LAK gives substitutional magnesium on the hafnium site in a monoclinic HfO2(010) capacitor with two Mo(110) electrodes and 5.6 extra oxygen atoms per square nanometer (within the monoclinic HfO2 layer, d = 10.6 Å from the electrode's outermost plane, interface 2, 7 O neighbours, 9.4×10¹³ cm^-2) (remark: one site in one model) a q at E_F of the electrode of -2 e, a defect-to-electrode electron transfer (Bader charge analysis) of -0.79 and a net atomic charge of Mg from Bader analysis of 1.78 e. LAK predicts that La substituting for Hf in a stack of a-HfO2 and a-SiO2 between TiN(001) electrodes, with 1.7 extra O per nm² (8.7 Å from the electrode's outer plane at interface 1 (with the amorphous HfO2) and 3.5 Å from the boundary between the oxides, in the amorphous HfO2, at a site bonded to 7 O, 8.6×10¹³ per cm²) (remark: one site in one model) has a q at E_F of the electrode of -1 e, a defect-to-electrode electron transfer (Bader charge analysis) of -0.43 and a net atomic charge of La from Bader analysis of 2.14 e.